DFT results

We ran LAK on LaNi2B2C (I4/mmm, #139) (relaxed using the r2SCAN functional) and found that its Fermi velocity averaged over the Fermi surface is 5.16 ×10⁵ m/s.

We ran r2SCAN with spin–orbit coupling on La2Ru3Ge5 (Ibam, #72) (r2SCAN-relaxed structure, c < a < b) and found that its Fermi velocity averaged over the Fermi surface is 3.40 ×10⁵ m/s.

We ran LAK on Nb5Cu4Si4 (I4/m, #87) (relaxed using the r2SCAN functional) and found that its Fermi velocity averaged over the Fermi surface is 3.73 ×10⁵ m/s.

We ran r²SCAN on YRh5 (P6/mmm) (r2SCAN structure) and found that its Fermi velocity averaged over the Fermi surface is 4.38 ×10⁵ m/s.

When Hf5Rh2In4 (Pbam, #55) (r2SCAN-relaxed structure, c < a < b) is calculated with PBEsol, the Fermi velocity averaged over the Fermi surface is 4.63 ×10⁵ m/s.

We ran HSE06 on Lu5In3 (P63/mcm, #193) (relaxed using the r2SCAN functional) (remark: a lower, magnetic state may exist) and found that its Fermi velocity averaged over the Fermi surface is 2.63 ×10⁵ m/s.

When LaIr3B2 (P6/mmm, #191) (relaxed using the r2SCAN functional) is calculated with LAK, the Fermi velocity averaged over the Fermi surface is 5.49 ×10⁵ m/s.

We ran r²SCAN on L12 ScIr3 (Pm-3m, #221) (relaxed using the r2SCAN functional) and found that its Fermi velocity averaged over the Fermi surface is 5.32 ×10⁵ m/s.